conversion of aqueous [Cu(H₂O)₆]²⁺ to [Cu(C₆H₁₂NO₄)(H₂O)₂]⁺ with uptake of one C₆H₁₂NO₄⁻ and loss of 4 H₂O, ligand, in any protonation state: bicinate | PBE0-D3(BJ)/SMD//B3LYP-D4 with 12 explicit outer waters (remark: the same calculation in ωB97M-V/SMD missed its lab check; the method's mean absolute error on like measurements is 3.3 log units) | log stability constant (log₁₀ K) at 25 °C 16.5